Q: What does PBEsol on HSE06 geometries give for a Pb_Hf center in monoclinic HfO₂ (charge -1, spin 1/2, about C1 symmetry, nucleus: O with 3 Hf at 2.12 to 2.21 Å and 1 Pb at 2.40 Å, 2.4 Å from the atom with the most spin) (remark: this charge is never the stable one)?
A: The isotropic ¹⁷O HFCC is -24.4 MHz, the ¹⁷O dipolar hyperfine coupling T (A∥ = a_iso + 2T) is -9.23 MHz, the ¹⁷O nuclear quadrupole coupling e²Qq/h is -0.78 MHz and the net unpaired spin inside the atomic Voronoi polyhedron is 0.066 electrons.